Computed values

Formula & Symmetry & System & Method & Remark & ΔE$_{f}$ [eV] \\
\hline
Ni & Fm-3m & neutral N interstitial, 27-atom cell, from the pure elements & DFT-PBEsol & - & 0.68 \\
cassiterite (SnO$_{2}$) & - & neutral point defect V$_{Sn}$, 24-site supercell, μ_O at the O-rich limit & PW91 & - & 6.23 \\
ThCr2Si2-type YIr$_{2}$Si$_{2}$ & - & neutral point defect N$_{i}$, relative to the pure elements, supercell of 25 atoms & DFT (r2SCAN) & - & -0.42 \\
In$_{6}$AsSb$_{5}$ & #115 & neutral point defect As$_{Sb}$ (site 1 of 3), relative to the pure elements, supercell of 24 atoms & MACE-MPA-0 (machine-learned potential) & - & -0.18 \\
wolframite-type ScTaO4 & P2/c & neutral Ta-on-Sc antisite, 24-atom cell, from the pure elements & RPBE & doubtful: it includes the strain energy of another functional's geometry & 4.67 \\
hafnium titanium nitride (HfTi$_{2}$N$_{3}$) & #139 & neutral point defect V$_{Ti}$, relative to the pure elements, supercell of 30 atoms & SevenNet-0 (machine-learned potential) & - & 3.38 \\
Li$_{4}$PbSe$_{2}$I$_{2}$ & #123 & neutral point defect V$_{Pb}$, relative to the pure elements, supercell of 36 atoms & DFT-PBEsol & - & 2.55 \\
ordered W$_{0.25}$Mo$_{0.75}$Te$_{2}$ & #187 & neutral point defect V$_{Te}$ (site 4 of 4), relative to the pure elements, supercell of 36 atoms & PET-OMat-S (machine-learned potential) & doubtful: it includes the strain energy of another functional's geometry & 2.07 \\
iron nickel antimonide (FeNi$_{6}$Sb) & #123 & neutral point defect V$_{Ni}$ (next to 4 Fe and 8 Ni), relative to the pure elements, supercell of 32 atoms & MS2 & doubtful: it includes the strain energy of another functional's geometry & 1.98 \\
LiCo$_{2}$ intermetallic & #194 & neutral point defect V$_{Co}$ (site 1 of 2), 36-site supercell, μ_Li at the Li-rich limit & DFT (r2SCAN) & doubtful: it includes the strain energy of another functional's geometry & 1.24 \\
TaMoS2Se2 & R3m & neutral Ta-on-Mo antisite, 24-atom cell, from the pure elements & PBE+D3(BJ) & - & -0.54 \\
Zn2STe & R3m & neutral Te vacancy, 28-atom cell, from the pure elements & DFT-PBEsol & - & 1.83 \\
GaAl2As3 & P3m1 & neutral As vacancy (next to 1 Al and 3 Ga), 24-atom cell, from the pure elements & PET-OMat-S (machine-learned potential) & - & 3.06 \\
Sn2GeSTe2 & P3m1 & neutral Te-on-Sn antisite (3-fold site), 24-atom cell, from the pure elements & WC & doubtful: it includes the strain energy of another functional's geometry & 1.44 \\
zirconium selenide (ZrSe$_{3}$) & #11 & neutral point defect Se$_{i}$, 32-site supercell, μ_Se at the Se-rich limit & PBE+D3(BJ) & - & 1.57 \\
niobium vanadium nitride (NbVN$_{2}$) & #174 & neutral point defect v$_{Nb}$ (site 1 of 3), relative to the pure elements, supercell of 36 atoms & vdW-DF & doubtful: it includes the strain energy of another functional's geometry & 1.62 \\